Sr2CrReO6 (Fm-3m), -3% biaxial strain in the (111) plane / DFT (PBE) (remark: doubtful) / mean density of states in a window of roughly ±0.2 eV centred on EF: 0.239 states/eV per atom / spin polarization ratio near the Fermi energy: -99.73 % / maximum site-projected spin moment: 2.267 Bohr magnetons / E_strain: 22.23 meV per atom / average in-plane stress (σxx + σyy)/2 (tensile > 0): -9.804 GPa